r²SCAN+rVV10 gives a free-standing La2O3 (0001) thin film of 4 cation layers (hexagonal, P-3m1) (Miller indices referred to a 3.9 × 3.9 × 6.1 Å cell, 2×2 surface cell, 3 NH3 adsorbed per 53 Å² cell on each surface) (remark: not checked against measurements) a surface stress along the cell's 7.86 Å edge (positive if tensile) of 1.71 N/m, a surface stress perpendicular to the cell's 7.86 Å edge (positive if tensile) of 1.71 N/m and a magnitude of the shear surface stress along the cell's 7.86 Å edge of 0.00 N/m.
detailed balance with unit sticking on RPBE//rev-vdW-DF2 predicts that adsorbed CH3CHNCH3 on Al-terminated NiAl(100) (remark: the same calculation in rev-vdW-DF2 missed its lab check on binding energies) has a log10 of the desorption rate constant in s⁻¹ (200 °C) of 3.9, a log10 of the desorption rate constant in s⁻¹ (300 °C) of 6.4 and a log10 of the desorption rate constant in s⁻¹ (400 °C) of 8.1.
RPBE//r²SCAN+rVV10 predicts that hydroxylated MgO(111) with 3.3 of its 13.1 bridging OH groups per nm² replaced by F (0.92 nm² slab cell) has a shift of the vacuum level from the unmodified surface (against the potential deep in the slab) of 0.81 eV.
HSE06 on r²SCAN geometries predicts that arsenic replacing gallium at the phosphorus core of the Lomer edge dislocation in GaP in F-43m (Burgers vector 1/2⟨110⟩, line along ⟨110⟩, glide plane (001), core structure: 5/7 ring, one defect per 15.4 Å of line) (remark: the same calculation in r2SCAN missed its lab check in Si; may be much too strong, as the cell's other dislocations add to the shear; the crystal between the cell's cores is strongly sheared) has a binding energy to the dislocation (positive if they attract, Fermi level 0.37 eV above the valence band) of 0.18 eV and a binding energy to the dislocation (positive if they attract, Fermi level 1.59 eV above the valence band) of 1.39 eV.
ωB97M-V//r²SCAN+rVV10 predicts that the reaction CdI2* → Cd vacancy + CdI2(g) at a top Cd atom (originally bonded to 7 F) on CdF2 (111) (1.50 nm² slab cell) (remark: not checked against measurements; a state may be metastable) has a desorption energy of the etch product of 4.39 eV.
r²SCAN+rVV10 gives the 6-cation-layer free-standing (0001) slab of hexagonal wurtzite ZnO (P63mc) (2×2 in-plane supercell, A = 36 Å², 4 NH2⁻ added to the positive termination and an equal number of H⁺ to the negative one) (remark: not checked against measurements; some molecules are loosely bound and turn easily; sensitive to the arrangement of H; the k-mesh can miss a band edge) an ionisation energy (polarization's positive face) of 3.32 eV, an ionisation energy (polarization's negative face) of 3.44 eV, an electron affinity (polarization's positive face) of 2.43 eV, an electron affinity (polarization's negative face) of 2.55 eV and a calculated band gap (counting any surface states) of 0.89 eV.
optB88-vdW//rev-vdW-DF2 predicts that H2O on Ru(10-15) with 0.6 p-cymene nm⁻² preadsorbed (1.69 nm² cell, cymene: p-cymene) (remark: the same calculation in rev-vdW-DF2 missed its lab check on clean surfaces; the search may have missed a lower arrangement of the layer; the clean surface's cell may differ in width) has a change in adsorption energy from the clean surface (positive if weaker) of 0.00 eV.
LAK on r²SCAN geometries gives an O atom (bonded to 1 In and 2 Ga; 2.77 Å from the defect) at an O vacancy (charge 0; the missing O was bonded to 2 In and 2 Ga; nearest metals Ga at 1.6 Å, In at 2.0 Å, In at 2.2 Å, Ga at 2.2 Å and Zn at 3.5 Å) in amorphous InGaZnO_x (In/Ga/Zn molar ratio 2/3/1) (remark: such values missed their lab check; a learned potential made the glass) a quadrupole coupling C_Q of ¹⁷O of 3.47 MHz.